Calculated properties

HgZnSeTe in R3m
functional: PBE
average volume per atom: 29.9 A^3/atom

CdAg3(0001) surface in P6_3/mmc, no. 194, 7.2 Å thick film
functional: revPBE
remark: doubtful
N(E) within ~0.2 eV of EF: 0.265 states/eV per atom